DFT results

* ZnLa (#221), -1.5% biaxial strain in (110), no Poisson relaxation: revPBE density of states within about 0.2 eV of the Fermi level 1.016 states/eV per atom, mean Fermi velocity 4.161 10⁵ m/s, energy relative to the unstrained cell 3.111 meV/atom, mean in-plane stress, positive in tension -1.581 GPa
* Ta (tantalum) (#229), at 12 gigapascals: DFT (PBEsol) density of states within about 0.2 eV of the Fermi level 1.233 states/eV per atom, mean Fermi velocity 6.524 10⁵ m/s
* gamma-TiAl (P4/mmm), -1.5% biaxial strain in the (001) plane: DFT (PBEsol) (remark: without LO-TO splitting) top optical phonon 310 cm⁻¹
* InAlN2 (R3m), -0.5% biaxial strain in the (0001) plane: PET-MAD-S 1.6 (machine-learned potential) volume 13 Å³ per atom